Computed values

Compound; Symmetry; System; Theory; Remark; Result
cubic strontium titanate; -; substitutional Au impurity at the Sr site; hybrid DFT (HSE06); "spin-orbit coupling matters here, and is left out; less sure for a partly filled d or f shell; the host's gap is unsure"; "(+/-) transition level above the valence band 1.77 eV; (+/-) transition level below the conduction band 1.56 eV"
ScAl7N8; Cm; Pb on Al's site, an ordered alloy, on the 2a site with 4 N neighbours at a mean 1.91 Å; G0W0 from r2SCAN + r2SCAN relaxation energies; "spin-orbit coupling matters here, and is left out; a charge may not be stable; the host's gap may be too narrow; not converged with the cell's size; not checked against measurements"; (-/2-) double acceptor level above the valence band 5.56 eV
CdI2-type hafnium disulfide; -; substitutional I impurity at the S site; hybrid DFT (HSE06); "a less sure level; may be too deep; this method missed its lab check"; "(+/0) donor level above the valence band 1.72 eV; (+/0) donor level below the conduction band 0.14 eV"
single interstitial La atom in a-MgSiO3; -; averaged over the lowest-energy site in each cell; r2SCAN+rVV10 on r2SCAN geometries; "not checked against measurements; a learned potential made the glass; charge or spin leaves the guest in some cells"; (+/0) donor level above the valence band 4.29 eV
diamond cubic silicon; Fd-3m; substitutional Pt impurity neighboring an O interstitial, lowest formation energy configuration for each q; DD-r2SCAN; -; "(0/-) acceptor level above the valence band 0.89 eV; rate of change with pressure of ET − EV for the (0/-1) level 3 meV/GPa; ∂(E_CBM − ε(0/-1))/∂P -20 meV/GPa"
cubic indium phosphide; F-43m; substitutional Au impurity at the In site, lowest formation energy configuration for each q; hybrid DFT (HSE06); the spin is unsure; "(0/-) acceptor level above the valence band 0.46 eV; rate of change with pressure of ET − EV for the (0/-1) level -2 meV/GPa; ∂(E_CBM − ε(0/-1))/∂P 90 meV/GPa"
α-quartz silica; P3221; substitutional C impurity at the Si site neighboring an O vacancy, spin magnetic moments of 1 and 0 μB in charge states -1 and -2, respectively; hybrid DFT (HSE06); it has rearranged away from the named sites; "(-/2-) double acceptor level above the valence band 7.53 eV; (-/2-) double acceptor level below the conduction band 0.29 eV"
zircon-type ZrSiO4; -; substitutional La impurity at the Zr site, spin magnetic moments of 2 and 1 μB in charge states +1 and 0, respectively; hybrid DFT (HSE06); -; "(+/0) donor level above the valence band 0.16 eV; (+/0) donor level below the conduction band 6.30 eV"